r2SCAN+U gives Ba11BiCu6W6O36 (P1) a density of 7.58 g/cm³ and an energy above competing phases of 62 meV/atom.
r2SCAN+rVV10 predicts that KNb$_8$P$_4$Se$_8$ (P$\bar{6}$m2) has a density of 5.39 g/cm³, an energy above competing phases of 15 meV/atom, a cohesive energy of 5.42 eV/atom and a states at Fermi level of 0.54 per eV per atom.
DFT-r2SCAN predicts that BeCo$_3$Ge$_2$ (P$\bar{6}$m2) (spin-unpolarized) has a density of 7.28 g/cm³, a cohesive energy of 4.22 eV/atom and a states at Fermi level of 0.97 per eV per atom.
r2SCAN+rVV10 gives BeP$_2$Sn (I$\bar{4}$2d) a density of 4.00 g/cm³, an energy above competing phases of 0 meV/atom and a cohesive energy of 3.91 eV/atom.